crystal, theory, remark, adsorbate binding energy (negative = attractive) [eV], "formation energy taking Rh(s), CH4(g), H2O(g) and H2(g) as the reference states [eV]"
RhCp(CO)2 adsorbed on Rh(100), optB88-vdW//rev-vdW-DF2, "the same calculation in rev-vdW-DF2 missed its lab check; an adsorbate's ring lies on the surface, and has nearly left its metal", -3.96, 6.01